First-principles data

Q: What does r2SCAN meta-GGA give for the neutral Si_i defect in Si7C5Ge2 (space group Imm2, orthorhombic) (28-atom cell)?
A: The density of states within about 0.4 eV of the Fermi energy is 0.116 states/eV per atom.

Q: What does BEEF-vdW give for La2Cu4Zn3In (space group P-4m2, tetragonal)?
A: The density of states within about 0.4 eV of the Fermi energy is 0.690 states/eV per atom.

Task: estimate the rev-vdW-DF2 result for the neutral V_Ni defect (site 2 of 2) in NbNi2 (space group P6_3/mmc, hexagonal) (36-atom cell).
Answer: density of states within about 0.4 eV of the Fermi energy 1.385 states/eV per atom

Q: What does HSE06 hybrid DFT give for ZnInGe (space group P-1, triclinic) (remark: doubtful: this method may have relaxed the cell to another structure than the given one)?
A: The density of states within about 0.4 eV of the Fermi energy is 0.334 states/eV per atom.

Q: What does HSE06 hybrid DFT give for the Cl_N defect (3-fold site) in BaHf3N4 (space group P6_3/mmc, hexagonal) (1 in 24)?
A: The density of states within about 0.4 eV of the Fermi energy is 0.231 states/eV per atom.

Q: What does DFT (PBEsol) give for TiNi4Cu3 (space group Fmmm, orthorhombic)?
A: The density of states within about 0.4 eV of the Fermi energy is 0.647 states/eV per atom.

Task: estimate the DFT (PBEsol) result for the neutral Sn_Pt defect (site 3 of 4) in Pt9Sn2Bi (space group P4/mmm, tetragonal) (24-atom cell).
Answer: density of states within about 0.4 eV of the Fermi energy 0.627 states/eV per atom

Q: What does HISS give for the neutral Ga_Sc defect in ScRuGa5 (space group P4/mmm, tetragonal) (28-atom cell)?
A: The density of states within about 0.4 eV of the Fermi energy is 0.351 states/eV per atom.

Q: What does HISS give for Pd9Te16N2 (space group R3m, rhombohedral) (far pair)?
A: The density of states within about 0.4 eV of the Fermi energy is 0.383 states/eV per atom.

Q: What does r2SCAN meta-GGA give for the W_Ni defect in B2 nickel monoaluminide (1 in 16)?
A: The density of states within about 0.4 eV of the Fermi energy is 0.467 states/eV per atom.

Task: estimate the DFT-LDA result for the W_Ru defect in ruthenium dioxide (RuO2) (space group Pa-3, cubic) (1 in 8).
Answer: density of states within about 0.4 eV of the Fermi energy 0.604 states/eV per atom

Task: estimate the DFT (PBEsol) result for CoAuCu4Sn6 (space group P-3m1, trigonal).
Answer: density of states within about 0.4 eV of the Fermi energy 0.428 states/eV per atom, shear modulus (VRH average) 41.71 GPa, isotropic Young's modulus in the Voigt–Reuss–Hill (VRH) scheme 109.9 GPa, C11 141.2 GPa, C12 84.49 GPa and C13 72.93 GPa

Task: estimate the SCAN+rVV10 result for Sc2Pd2Pb (space group P4/mbm).
Answer: density of states within about 0.4 eV of the Fermi energy 0.462 states/eV per atom

Task: estimate the r2SCAN meta-GGA result for the neutral V_Zn defect in HfZrMoZn (space group P4mm, tetragonal) (32-atom cell).
Answer: density of states within about 0.4 eV of the Fermi energy 0.823 states/eV per atom

Q: What does r2SCAN meta-GGA give for the Cu_Pt defect in PtPd6Au (space group P4/mmm, tetragonal) (1 in 4)?
A: The density of states within about 0.4 eV of the Fermi energy is 1.416 states/eV per atom.

Q: What does HSE06 hybrid DFT give for Sc25Cd2N27 (space group Immm, orthorhombic) (close pair)?
A: The density of states within about 0.4 eV of the Fermi energy is 0.176 states/eV per atom.

Q: What does DFT (PBEsol) give for the neutral V_Cu defect (4-fold site) in Sr2AgCu3Sb4 (space group P-4m2, tetragonal) (30-atom cell)?
A: The density of states within about 0.4 eV of the Fermi energy is 0.350 states/eV per atom.

Q: What does r2SCAN meta-GGA give for a neutral Nb interstitial in NaBaNb2O6 (space group Cmmm) (30-atom cell)?
A: The density of states within about 0.4 eV of the Fermi energy is 0.243 states/eV per atom.

Q: What does HSE06 hybrid DFT give for Ag substituting for Ru in Zr2RuPd (space group P4/mmm) (1 in 8)?
A: The density of states within about 0.4 eV of the Fermi energy is 0.669 states/eV per atom.

Task: estimate the r2SCAN meta-GGA result for the neutral V_Te defect (site 1 of 4) in In4GaTe4Se (space group Imm2, orthorhombic) (30-atom cell).
Answer: density of states within about 0.4 eV of the Fermi energy 0.369 states/eV per atom

Q: What does vdW-DF-cx give for Hf3Si2 (space group P4/mbm, tetragonal)?
A: The density of states within about 0.4 eV of the Fermi energy is 0.665 states/eV per atom.

Task: estimate the r2SCAN meta-GGA result for Zr3In2Al (space group P4/mmm, tetragonal).
Answer: density of states within about 0.4 eV of the Fermi energy 0.643 states/eV per atom, shear modulus (VRH average) 56.81 GPa, isotropic Young's modulus in the Voigt–Reuss–Hill (VRH) scheme 144.0 GPa, C11 172.4 GPa, C12 65.50 GPa and C13 74.08 GPa

Task: estimate the r2SCAN meta-GGA result for CaIrGa4 (space group Pmma, orthorhombic).
Answer: density of states within about 0.4 eV of the Fermi energy 0.233 states/eV per atom

Q: What does r2SCAN meta-GGA give for VCu5Al2 (space group Pmmm, orthorhombic)?
A: The density of states within about 0.4 eV of the Fermi energy is 0.286 states/eV per atom and the maximum spin magnetic moment on a single atom is 1.981 μB.